* silicon (Si), Pt-Te pair (Pt_Si–Te_Si), charge +1, spin 1/2, about Cs symmetry, nucleus: Pt with 3 Si at 2.32 to 2.33 Å and 1 Te at 2.59 Å, part of the defect and with the most spin: DD-PBE0 on HSE06 geometries (remark: transition-metal guests' couplings missed their lab check; the orbital term is left out, and may be large) axial ¹⁹⁵Pt hyperfine coupling b (A∥ = a + 2b) 263 MHz
* aluminum nitride (AlN), Pt atom occupying an Al lattice site, charge 0, spin 3/2, about C3v symmetry, nucleus: Pt with 4 N at 2.09 to 2.10 Å, part of the defect and with the most spin: DD-PBE0 on HSE06 geometries (remark: transition-metal guests' couplings missed their lab check; the orbital term is left out, and may be large) axial ¹⁹⁵Pt hyperfine coupling b (A∥ = a + 2b) -6.16 MHz